formula & system & functional & remark & reaction Gibbs energy ΔrG at 25 °C [kJ mol⁻¹] \\
\hline
NH2OH + Ge(OH)(SiH3)3 → Ge(OH)(ONH2)(SiH3)2 + SiH4 (in water) & undissociated solutes at 1 mol L⁻¹ in pure water, no explicit solvent molecules & DLPNO-CCSD(T)/CBS//B3LYP-D4 plus ωB97M-V/SMD solvation & checked against only a few measurements & -15.0 \\
aqueous reaction SiF3(N(CH3)2) + H3PO4 → CH3(NHCH3) + SiF3(OP(O)(OH)2) & undissociated solutes at 1 mol L⁻¹ in pure water, no explicit solvent molecules & ωB97M-V/C-PCM//B3LYP-D4 & checked against only a few measurements & -17.9 \\
SiF3(AsH2) + H2O → SiF3(OH) + AsH3 (in water) & undissociated solutes at 1 mol L⁻¹ in pure water, no explicit solvent molecules & LC-ωPBE-D3(BJ)/SMD//B3LYP-D4 & checked against only a few measurements & -75.3 \\
the aqueous reaction H2O2 + SiF(OH)2(GeH3) → H2O + SiF(OH)2(OGeH3) & undissociated molecules at 1 mol/L in pure water, no explicit solvent & PBE0-D3(BJ)/SMD//B3LYP-D4 & checked against only a few measurements & -451.1 \\